DFT results

formula	symmetry	system	method	remark	result
hydrogen-terminated Si(001) 2×1 surface	-	band of the Ge-H stretch of GeH2 bonded to two Si (the higher in wavenumber of 2 such; one mode per cell) at the reacting site before the step H* + H* → H2(g) (with both atoms from the first of two neighbouring top atoms that aren't dimerised (SiH-H and GeH-H); each site atom also has an outer H), 2.4 nm² cell	GGA-PBEsol	-	harmonic wavenumber 2051 cm-1
bare Ru(0001) versus methylated amorphous SiO2 (a model of SiOCH), with 2.8 Si-CH3 and 1.4 OH per nm²	-	initial uptake of tricarbonyl(2,3-dimethylbutadiene)ruthenium after the inhibitor aniline (100 Pa; a full layer wherever it stays), precursor at 10 Pa	transition-state theory on r²SCAN+rVV10 (no better than guessing on published processes)	this method missed its lab check on sticking probabilities; first steps on ideal surfaces, not a film's selectivity; one patch of a glass that a learned potential made; the limits are for a further step that takes 1 s or no time; the slab may have a lower form; this approach missed its lab check on selectivity; uptake on Ru(0001) may be too high; uptake on SiOCH is rough	lower limit of log10 of the uptake rate on Ru(0001) over that on SiOCH (250 °C) 12.0; lower limit of log10 of the uptake rate on Ru(0001) over that on SiOCH (350 °C) 11.1; upper limit of log10 of the uptake rate on Ru(0001) over that on SiOCH (250 °C) 13.6; upper limit of log10 of the uptake rate on Ru(0001) over that on SiOCH (350 °C) 13.7
ZrOsSi	Pnma	axes b < a < c	r²SCAN	-	lattice constant a 6.444 Å; lattice constant b 4.070 Å; lattice constant c 7.408 Å
monoclinic HfO₂	P2₁/c, #14	Ti_Hf center, charge -1, spin 1/2, about C1 symmetry, nucleus: Ti with 7 O at 2.03 to 2.32 Å, part of the defect and with the most spin	PBEsol on HSE06 geometries	-	net spin on the atom (in its Voronoi cell) 0.823 electrons
sphalerite-type AlN with Lu occupying 4.17% of the cation sublattice	-	stress-free, one quasi-random Al46Lu2N48 cell	r²SCAN	the same calculation in HSE06 missed its lab check	computed band gap (counting any defect levels) 3.81 eV
two-atom system of uncharged O and Ta in free space	-	lowest electronic state found, relative to the separate atoms	scalar-relativistic Hartree-Fock	not checked against measurements; lacks spin-orbit coupling, which matters here	interaction energy (0.8 Å apart) 146.1 eV; interaction energy (0.9 Å apart) 82.40 eV; interaction energy (1 Å apart) 46.26 eV; interaction energy (1.1 Å apart) 25.08 eV; interaction energy (1.2 Å apart) 12.28 eV; interaction energy (1.3 Å apart) 4.398 eV
3C-SiC	F-43m	interstitial F, charge +1, no free-carrier scattering, 1e20 defects/cm³	PBEsol (partly with r²SCAN force constants) + T-matrix and Boltzmann transport	the same calculation in r2SCAN missed its lab check on dopants that give free carriers; the defect's scattering is probably a little low; from a small supercell, whose images affect the defect strongly; rough, as an atom is too loosely held to be harmonic	mean phonon-defect scattering rate (2 THz) 0.17 ns⁻¹; mean phonon-defect scattering rate (3 THz) 60 ns⁻¹; mean phonon-defect scattering rate (4 THz) 3.2 ns⁻¹; mean phonon-defect scattering rate (6 THz) 86 ns⁻¹; mean phonon-defect scattering rate (8 THz) 72 ns⁻¹; mean phonon-defect scattering rate (12 THz) 44 ns⁻¹
a-Al₂O₃ with a surface OH coverage of 7.2 per nm²	-	reaction WF6 → WF5* + F* at a full inhibitor layer of aniline (bound by aniline + OH* → C6H6N* + H2O; 4.5 per nm²), 1.11 nm² cell, gas at 10 Pa	transition-state theory on optB88-vdW//r²SCAN+rVV10	not checked against measurements; a higher saddle may lie on the way; one patch of a glass that a learned potential made; the product can fall back, so it assumes a further step that takes 1 s; the slab has a lower form; with estimated vibrations	log10 of the net rate per site in s⁻¹, ignoring competing reactions (250 °C) -33.6; log10 of the net rate per site in s⁻¹, ignoring competing reactions (400 °C) -29.1; log10 of the net rate per site in s⁻¹, ignoring competing reactions (550 °C) -26.1
CH on the (111) surface of platinum	-	-	rev-vdW-DF2	-	shortest bond from adsorbate C to surface Pt 1.99 Å; C-H bond length within the adsorbate 1.10 Å
gaseous SiOFBr⁻	-	doublet, anion of: bromofluorooxosilicon	ωB97X-D3(BJ)	-	harmonic wavenumber (mode 1 of 6 in ascending order) 181 cm-1; harmonic wavenumber (mode 2 of 6 in ascending order) 201 cm-1; harmonic wavenumber (mode 3 of 6 in ascending order) 350 cm-1; harmonic wavenumber (mode 4 of 6 in ascending order) 377 cm-1; harmonic wavenumber (mode 5 of 6 in ascending order) 751 cm-1; harmonic wavenumber (mode 6 of 6 in ascending order) 1148 cm-1
β-Si3N4	P63/m	Ce on Si's site	G0W0@r²SCAN + r²SCAN relaxation energies	less sure for a partly filled d or f shell; the carriers may be the host's own; a charge may not be stable; the host's gap may be too narrow; not converged with the cell's size; not checked against measurements	transition level above valence band (+1/0) 0.49 eV
a-InZnO (In:Zn = 1:1)	-	Zn atom (bonded to 4 O; 2.31 Å from the defect) at interstitial H (charge +1; as a hydroxyl; nearest metals Zn at 2.2 Å, Zn at 2.3 Å, In at 2.4 Å, Zn at 2.8 Å and In at 2.9 Å)	LAK on r²SCAN geometries	such values missed their lab check; a learned potential made the glass	quadrupole coupling C_Q of ⁶⁷Zn 22.3 MHz